DFT results

* clean Cu(111) compared with amorphous SiO₂ with an OH density of 4.1 nm⁻², initial uptake of AlCl3 after the inhibitor (dimethylamino)trimethylsilane (100 Pa; a full layer wherever it stays), 10 Pa precursor partial pressure: transition-state theory on optB88-vdW//r2SCAN+rVV10 (no better than guessing on published processes) (remark: r2SCAN+rVV10 missed its lab check on sticking probabilities; first steps on ideal surfaces, not a film's selectivity; one patch of a glass that a learned potential made; the limits are for a further step that takes 1 s or no time; the reference surface relaxed to a lower form; the slab has a lower form; this approach missed its lab check on selectivity; uptake on Cu(111) may be too high; uptake on SiO2 may be too high) lower limit of log10 of the uptake rate on Cu(111) over that on SiO2 (150 °C) 4.5, lower limit of log10 of the uptake rate on Cu(111) over that on SiO2 (250 °C) 1.6, upper limit of log10 of the uptake rate on Cu(111) over that on SiO2 (150 °C) 8.3, upper limit of log10 of the uptake rate on Cu(111) over that on SiO2 (250 °C) 7.7